Simulation summary

- TaBiS4 (space group I4_1/a): r2SCAN+D3(BJ)-ATM CBM effective mass 0.50 m0
- RhBaO6I (space group P312), [11-20], [0001] shear strain component = +6.75%: GGA-PBEsol low-frequency dielectric constant 12.5
- Nb2PdSe6 (space group C2/m): r2SCAN+rVV10 crystal density 6.365 g/cm3, avg. NN distance rNN 2.528 Å, a-axis length 12.60 Å, lattice parameter b 3.386 Å, c-axis lattice parameter 10.47 Å, conventional-cell β 116.5 deg
- La2SbTe (space group R-3m): SevenNet-l3i5 (machine-learned potential) enthalpy of formation -1.48 eV/atom